Simulation summary

compound & symmetry & system & functional & remark & result \\
\hline
SnCd4Se4Te & R3m & +1.6% biaxial strain in the (0001) plane & DFT (r2SCAN) & - & atomic volume 25.2 Å^3/atom \\
YAg2Pb2 & No. 139 & - & BLYP & doubtful: it relaxed to a cell whose proportions differ from the given one's by over 8% & density of states within about 0.2 eV of the Fermi energy 0.589 states/eV per atom \\